DFT (r2SCAN) predicts that ordered Mg₀.₅Cd₀.₅Ag (Fm3̄m, no. 225) has a plasma frequency of 8.72 eV, a rms Fermi velocity of 14.4 ×10⁵ m/s and a resistivity times mean free path of 9.42 ×10⁻¹⁶ Ω m².

DFT (r2SCAN) gives the Ba-Rh-Sn-Bi compound Ba₂Rh₄Sn₃Bi (P4̄m2, no. 115) a plasma frequency of 3.37 eV, a rms Fermi velocity of 4.26 ×10⁵ m/s, a resistivity times mean free path of 20.0 ×10⁻¹⁶ Ω m², a lowest plasma frequency of 1.50 eV, a highest plasma frequency of 3.98 eV and a resistivity times mean free path along best axis of 14.4 ×10⁻¹⁶ Ω m².

DFT (r2SCAN) predicts that the Fe-Pd-Pt compound Fe₄PdPt₅ (P4/mmm, no. 123) has a plasma frequency of 5.61 eV, a rms Fermi velocity of 5.19 ×10⁵ m/s, a resistivity times mean free path of 8.86 ×10⁻¹⁶ Ω m², a lowest plasma frequency of 2.36 eV, a highest plasma frequency of 6.66 eV and a resistivity times mean free path along best axis of 6.27 ×10⁻¹⁶ Ω m².

DFT (r2SCAN) gives the Mn-Co-Ga-Al compound Mn₂Co₄GaAl (P4/mmm, no. 123) a plasma frequency of 2.73 eV, a rms Fermi velocity of 2.61 ×10⁵ m/s, a resistivity times mean free path of 19.3 ×10⁻¹⁶ Ω m², a lowest plasma frequency of 2.71 eV, a highest plasma frequency of 2.77 eV and a resistivity times mean free path along best axis of 19.1 ×10⁻¹⁶ Ω m².

DFT (r2SCAN) predicts that the Pd-Ag-Bi compound Pd₆Ag₅Bi (Immm, no. 71) has a plasma frequency of 4.78 eV, a rms Fermi velocity of 7.26 ×10⁵ m/s, a resistivity times mean free path of 16.5 ×10⁻¹⁶ Ω m², a lowest plasma frequency of 4.25 eV, a highest plasma frequency of 5.59 eV and a resistivity times mean free path along best axis of 12.6 ×10⁻¹⁶ Ω m².

DFT (r2SCAN) gives the Pd-Au-In compound Pd₂Au₂In (C2/m, no. 12) a plasma frequency of 6.72 eV, a rms Fermi velocity of 9.08 ×10⁵ m/s, a resistivity times mean free path of 10.3 ×10⁻¹⁶ Ω m², a lowest plasma frequency of 6.42 eV, a highest plasma frequency of 7.08 eV and a resistivity times mean free path along best axis of 9.48 ×10⁻¹⁶ Ω m².

DFT (r2SCAN) gives the La-Au-Al compound LaAu₈Al₄ (I4/mmm, no. 139) a plasma frequency of 4.89 eV, a rms Fermi velocity of 6.68 ×10⁵ m/s, a resistivity times mean free path of 14.9 ×10⁻¹⁶ Ω m², a lowest plasma frequency of 4.46 eV, a highest plasma frequency of 5.64 eV and a resistivity times mean free path along best axis of 11.6 ×10⁻¹⁶ Ω m².

DFT (r2SCAN) predicts that Nb₄N₅ (niobium nitride) (I4/m, no. 87) has a plasma frequency of 5.07 eV, a rms Fermi velocity of 7.49 ×10⁵ m/s, a resistivity times mean free path of 15.1 ×10⁻¹⁶ Ω m², a lowest plasma frequency of 2.90 eV, a highest plasma frequency of 7.76 eV and a resistivity times mean free path along best axis of 7.10 ×10⁻¹⁶ Ω m².

DFT (r2SCAN) gives the Ca-Cu-Ga compound Ca₈Cu₂Ga (Cm, no. 8) a plasma frequency of 2.19 eV, a rms Fermi velocity of 3.12 ×10⁵ m/s, a resistivity times mean free path of 33.9 ×10⁻¹⁶ Ω m², a lowest plasma frequency of 1.98 eV, a highest plasma frequency of 2.29 eV and a resistivity times mean free path along best axis of 31.5 ×10⁻¹⁶ Ω m².

DFT (r2SCAN) predicts that Sc₄CSb₂N (P3̄m1, no. 164) has a plasma frequency of 4.48 eV, a rms Fermi velocity of 4.97 ×10⁵ m/s, a resistivity times mean free path of 14.5 ×10⁻¹⁶ Ω m², a lowest plasma frequency of 1.77 eV, a highest plasma frequency of 5.34 eV and a resistivity times mean free path along best axis of 10.6 ×10⁻¹⁶ Ω m².

DFT (r2SCAN) gives the Ni-Pt-Zn compound Ni₂Pt₃Zn (P4/mmm, no. 123) a plasma frequency of 6.07 eV, a rms Fermi velocity of 4.99 ×10⁵ m/s, a resistivity times mean free path of 8.65 ×10⁻¹⁶ Ω m², a lowest plasma frequency of 5.36 eV, a highest plasma frequency of 6.39 eV and a resistivity times mean free path along best axis of 7.39 ×10⁻¹⁶ Ω m².

DFT (r2SCAN) predicts that Y₄ScSe₅ (yttrium scandium selenide) (I4/mmm, no. 139) has a plasma frequency of 5.45 eV, a rms Fermi velocity of 7.08 ×10⁵ m/s, a resistivity times mean free path of 12.3 ×10⁻¹⁶ Ω m², a lowest plasma frequency of 4.78 eV, a highest plasma frequency of 5.76 eV and a resistivity times mean free path along best axis of 11.1 ×10⁻¹⁶ Ω m².

DFT (r2SCAN) predicts that ordered Hf₀.₇₅Ti₀.₂₅N (Pm3̄m, no. 221) has a plasma frequency of 7.35 eV, a rms Fermi velocity of 7.95 ×10⁵ m/s and a resistivity times mean free path of 7.55 ×10⁻¹⁶ Ω m².

DFT (r2SCAN) gives Zr5Ru6In (Immm) a plasma frequency of 3.66 eV, a rms Fermi velocity of 6.78 ×10⁵ m/s, a resistivity times mean free path of 25.4 ×10⁻¹⁶ Ω m², a lowest plasma frequency of 3.42 eV, a highest plasma frequency of 3.89 eV and a resistivity times mean free path along best axis of 22.1 ×10⁻¹⁶ Ω m².

DFT (r2SCAN) predicts that Ta₂Ba₃N₅F₂ (I4/mmm, no. 139) has a plasma frequency of 2.16 eV, a rms Fermi velocity of 3.98 ×10⁵ m/s, a resistivity times mean free path of 46.5 ×10⁻¹⁶ Ω m², a lowest plasma frequency of 0.06 eV, a highest plasma frequency of 2.64 eV and a resistivity times mean free path along best axis of 31.0 ×10⁻¹⁶ Ω m².

DFT (r2SCAN) predicts that the La-Au-Sn compound La₂AuSn (P2₁/m, no. 11) has a plasma frequency of 2.10 eV, a rms Fermi velocity of 2.48 ×10⁵ m/s, a resistivity times mean free path of 29.9 ×10⁻¹⁶ Ω m², a lowest plasma frequency of 1.78 eV, a highest plasma frequency of 2.45 eV and a resistivity times mean free path along best axis of 23.7 ×10⁻¹⁶ Ω m².

DFT (r2SCAN) predicts that La₂Si (lanthanum silicide) (Pnma, no. 62) has a plasma frequency of 1.66 eV, a rms Fermi velocity of 2.49 ×10⁵ m/s, a resistivity times mean free path of 47.9 ×10⁻¹⁶ Ω m², a lowest plasma frequency of 1.51 eV, a highest plasma frequency of 1.89 eV and a resistivity times mean free path along best axis of 36.8 ×10⁻¹⁶ Ω m².

DFT (r2SCAN) predicts that HfAuGe2 (P4/nmm) has a plasma frequency of 4.80 eV, a rms Fermi velocity of 6.61 ×10⁵ m/s, a resistivity times mean free path of 14.9 ×10⁻¹⁶ Ω m², a lowest plasma frequency of 4.37 eV, a highest plasma frequency of 5.00 eV and a resistivity times mean free path along best axis of 14.1 ×10⁻¹⁶ Ω m².

DFT (r2SCAN) predicts that Hf₅ZrN₅ (hafnium zirconium nitride) (C2/m, no. 12) has a plasma frequency of 4.08 eV, a rms Fermi velocity of 5.20 ×10⁵ m/s, a resistivity times mean free path of 17.3 ×10⁻¹⁶ Ω m², a lowest plasma frequency of 3.71 eV, a highest plasma frequency of 4.52 eV and a resistivity times mean free path along best axis of 14.3 ×10⁻¹⁶ Ω m².

DFT (r2SCAN) gives Nb₄WGe₃ (niobium tungsten germanide) (I4/mcm, no. 140) a plasma frequency of 3.16 eV, a rms Fermi velocity of 3.20 ×10⁵ m/s, a resistivity times mean free path of 17.4 ×10⁻¹⁶ Ω m², a lowest plasma frequency of 2.89 eV, a highest plasma frequency of 3.63 eV and a resistivity times mean free path along best axis of 12.9 ×10⁻¹⁶ Ω m².

DFT (r2SCAN) predicts that the Ag-Au-Cd compound AgAu₂Cd₄ (R3̄m, no. 166) has a plasma frequency of 7.07 eV, a rms Fermi velocity of 11.5 ×10⁵ m/s, a resistivity times mean free path of 12.0 ×10⁻¹⁶ Ω m², a lowest plasma frequency of 6.09 eV, a highest plasma frequency of 7.51 eV and a resistivity times mean free path along best axis of 11.0 ×10⁻¹⁶ Ω m².

DFT (r2SCAN) gives the Ba-Rh-Pt-Sn compound Ba₂RhPtSn₄ (Amm2, no. 38) a plasma frequency of 4.04 eV, a rms Fermi velocity of 6.48 ×10⁵ m/s, a resistivity times mean free path of 20.2 ×10⁻¹⁶ Ω m², a lowest plasma frequency of 3.15 eV, a highest plasma frequency of 4.56 eV and a resistivity times mean free path along best axis of 16.4 ×10⁻¹⁶ Ω m².

DFT (r2SCAN) predicts that the Pd-Sn compound Pd₅Sn₇ (C2, no. 5) has a plasma frequency of 4.47 eV, a rms Fermi velocity of 7.10 ×10⁵ m/s, a resistivity times mean free path of 19.0 ×10⁻¹⁶ Ω m², a lowest plasma frequency of 3.06 eV, a highest plasma frequency of 5.91 eV and a resistivity times mean free path along best axis of 11.5 ×10⁻¹⁶ Ω m².

DFT (r2SCAN) gives CaCrCuAs₂ (calcium chromium copper arsenide) (I4̄m2, no. 119) a plasma frequency of 2.98 eV, a rms Fermi velocity of 3.98 ×10⁵ m/s, a resistivity times mean free path of 24.4 ×10⁻¹⁶ Ω m², a lowest plasma frequency of 2.86 eV, a highest plasma frequency of 3.04 eV and a resistivity times mean free path along best axis of 22.2 ×10⁻¹⁶ Ω m².